Simulation summary

Task: estimate the AM05 result for the hexagonal MnNi$_{3}$ (0001) surface [No. 194] (d$_{slab}$ = 8.1 Å).
Answer: magnetization M 1.27 μB/atom

Task: estimate the r2SCAN meta-GGA result for tetragonal Mn$_{3}$NbTaTi [No. 139].
Answer: magnetization M 0.07 μB/atom

Task: estimate the r2SCAN meta-GGA result for the monoclinic Co$_{2}$Cu$_{3}$Pt$_{2}$ (100) surface [No. 12] (d$_{slab}$ = 10.2 Å).
Answer: magnetization M 0.63 μB/atom

Task: estimate the GGA-PBEsol result for the (100) surface of LaPdMnGe2 [I-4m2] (6.4 Å film).
Answer: magnetization M 0.71 μB/atom

Task: estimate the HSE06 hybrid DFT result for tetragonal Co$_{5}$ScZr$_{4}$ [No. 123].
Answer: magnetization M 0.41 μB/atom

Q: What does HSE06 hybrid DFT give for the orthorhombic GeMnNi (001) surface [No. 62] (d$_{slab}$ = 3.5 Å)?
A: The magnetization M is 1.47 μB/atom.

Task: estimate the r2SCAN meta-GGA result for a (100) film of GeMn$_{2}$SiY (film thickness ~8 Å).
Answer: magnetization M 1.36 μB/atom

Task: estimate the HSE06 hybrid DFT result for the tetragonal Fe$_{4}$Ge (110) surface [No. 87] (d$_{slab}$ = 8.7 Å).
Answer: magnetization M 2.33 μB/atom

Q: What does r2SCAN meta-GGA give for monoclinic Hf$_{2}$S$_{5}$SeV [No. 8]?
A: The magnetization M is 0.11 μB/atom.

Q: What does r2SCAN meta-GGA give for the tetragonal Br$_{5}$ClCs$_{2}$Ir (100) surface [No. 107] (d$_{slab}$ = 3.7 Å)?
A: The magnetization M is 0.11 μB/atom.

Q: What does GGA-PBEsol give for a (10-11) film of Fe$_{3}$GeSn (thickness: approx. 8 Å, indexing: ordered cell, substitution: Co for outermost Fe)?
A: The magnetization M is 1.06 μB/atom.

Task: estimate the GGA-PBEsol result for the cubic CoGa$_{2}$Ru (110) surface [No. 225] (d$_{slab}$ = 4.1 Å).
Answer: magnetization M 0.43 μB/atom

Q: What does HISS give for Fe2Co3Ni3 [P-1]?
A: The magnetization M is 1.78 μB/atom.

Q: What does GGA-PBEsol give for orthorhombic FeNiZr$_{6}$ [No. 69]?
A: The magnetization M is 0.04 μB/atom.

Q: What does r2SCAN meta-GGA give for the cubic MnTa (110) surface [No. 221] (d$_{slab}$ = 8.6 Å)?
A: The magnetization M is 0.49 μB/atom.

Q: What does GGA-PBEsol give for Sc3Ti3FeBiSb [P-6]?
A: The magnetization M is 0.24 μB/atom.

Q: What does HSE06 hybrid DFT give for the tetragonal MoO$_{6}$TaV (100) surface [No. 113] (d$_{slab}$ = 4.8 Å)?
A: The magnetization M is 0.22 μB/atom.

Q: What does r2SCAN meta-GGA give for the tetragonal CeNbO$_{4}$ (001) surface (d$_{slab}$ = 5.6 Å)?
A: The magnetization M is 0.17 μB/atom.

Task: estimate the GGA-PBEsol result for cubic Al$_{4}$CoMn$_{8}$Ni$_{3}$ [No. 215] (remark: doubtful).
Answer: magnetization M 0.40 μB/atom

Q: What does vdW-DF-C09 give for a (001) film of Al$_{8}$FeRh$_{2}$ (thickness ≈ 11 Å, indices referred to the ordered cell) (remark: not the ground state)?
A: The magnetization M is 0.06 μB/atom.

Q: What does mBEEF give for cubic Al$_{4}$FeMn$_{8}$V$_{3}$ [No. 221] (remark: doubtful)?
A: The magnetization M is 1.07 μB/atom.

Task: estimate the r2SCAN meta-GGA result for orthorhombic Cl$_{3}$MnTl [No. 62].
Answer: magnetization M 1.00 μB/atom

Q: What does r2SCAN meta-GGA give for NiCo4 [I4/mmm]?
A: The magnetization M is 1.59 μB/atom.

Q: What does HSE06 hybrid DFT give for the tetragonal AgDyTe$_{2}$ (001) surface [No. 113] (d$_{slab}$ = 4.7 Å)?
A: The magnetization M is 1.25 μB/atom.

Q: What does r²SCAN+D3(BJ) give for the trigonal In$_{2}$Pd$_{4}$Ti$_{3}$ (10-10) surface [No. 164] (d$_{slab}$ = 7.7 Å)?
A: The magnetization M is 0.21 μB/atom.

Q: What does vdW-DF-cx give for a (11-20) film of TaTiSi2 (about 7 Å thick ({110} on the underlying cubic axes), with Ge for the outermost Si)?
A: The magnetization M is 0.05 μB/atom.

Q: What does optPBE-vdW give for the cubic Cl$_{6}$FeFr$_{2}$Na (110) surface [No. 225] (d$_{slab}$ = 11.0 Å)?
A: The magnetization M is 0.50 μB/atom.

Task: estimate the HSE12 result for the (100) surface of VBiO3 [Pnma] (11.2 Å film).
Answer: magnetization M 0.40 μB/atom

Task: estimate the r2SCAN meta-GGA result for the tetragonal CoCuPt$_{2}$ (100) surface [No. 139] (d$_{slab}$ = 5.7 Å).
Answer: magnetization M 0.73 μB/atom

Q: What does GGA-PBEsol give for the (100) surface of SrMnSi [P4/nmm] (5.9 Å film)?
A: The magnetization M is 0.61 μB/atom.

Q: What does GGA-PBEsol give for a (010) film of GeNiY$_{2}$ (thickness: approx. 8 Å, indexing: ordered cell, substitution: Fe for outermost Ni)?
A: The magnetization M is 0.18 μB/atom.

Q: What does HISS give for the rhombohedral CuGdO$_{2}$ (11-20) surface [No. 166] (d$_{slab}$ = 7.2 Å)?
A: The magnetization M is 1.75 μB/atom.